AlB2GaN4 [R3m] (+2% biaxial strain parallel to (0001), zero out-of-plane strain) was studied in r²SCAN, where its ⟨dNN⟩ equals 1.675 Å, its distance from boron to the closest atom in its first coordination shell equals 1.516 Å and its maximum distance from B to its first-shell neighbors equals 1.523 Å.

Within r²SCAN, Co2Pd3Pt3 [Fmmm] is found to have a mass density of 14.79 g/cm³, a ⟨dNN⟩ of 2.727 Å, a unit cell dimension a of 7.713 Å, a b lattice parameter of 7.714 Å, a c lattice constant of 7.716 Å and a Pt–neighbour distance averaged over the 12 closest atoms of 2.727 Å.